hexagonal LiFe6Ge6 (P6/mmm) / r2SCAN meta-GGA / shear modulus of elasticity 80 GPa / Young's modulus 199 GPa
monoclinic Sb2AsS2 (C2/m) / r2SCAN+D4 / shear modulus of elasticity 21 GPa / Young's modulus 52 GPa
rhombohedral La6MoO12 (R-3) / r2SCAN+rVV10 / shear modulus of elasticity 54 GPa / Young's modulus 144 GPa
rhombohedral HfTiCN (R3m) / r2SCAN meta-GGA / shear modulus of elasticity 195 GPa / Young's modulus 470 GPa
tetragonal CuAg (P4/mmm) / r2SCAN meta-GGA / shear modulus of elasticity 38 GPa / Young's modulus 103 GPa
hexagonal BaZnSn (P63/mmc) / r2SCAN meta-GGA / shear modulus of elasticity 29 GPa / Young's modulus 70 GPa
triclinic strontium metagermanate (P-1) / r2SCAN meta-GGA / shear modulus of elasticity 34 GPa / Young's modulus 88 GPa
orthorhombic Zr2SnSi3 (C2221) / r2SCAN meta-GGA / shear modulus of elasticity 85 GPa / Young's modulus 206 GPa
monoclinic SrSb2 (P21/m) / r2SCAN+rVV10 / shear modulus of elasticity 21 GPa / Young's modulus 53 GPa
tetragonal diiron nickel tetraoxide (P4122) / r2SCAN+U / shear modulus of elasticity 75 GPa / Young's modulus 201 GPa [measured: NiFe2O4 (Fd-3m): Young's modulus 180 GPa; NiFe2O4 (trevorite, Fd-3m): shear modulus 71.3 GPa (ultrasonic)]
rhombohedral KPt2Se3 (R-3m) / r2SCAN meta-GGA / shear modulus of elasticity 16 GPa / Young's modulus 40 GPa
Sc10As3Te3 (P-62m) / r2SCAN meta-GGA / shear modulus of elasticity 46 GPa / Young's modulus 118 GPa